First-principles data

Task: estimate the LDA result for strontium-doped wurtzite Zn0.67Mg0.33O (16.7% of cation sites) (stress-free, one quasi-random Zn24Mg16Sr8O48 cell, single domain) (remark: the same calculation in r2SCAN+rVV10 missed its lab check).
Answer: d33 piezoelectric coefficient 20.6 pm/V, d31 piezoelectric coefficient -9.9 pm/V, d15 piezoelectric coefficient -16.7 pm/V and d33,f with in-plane substrate clamping, along c 9.01 pm/V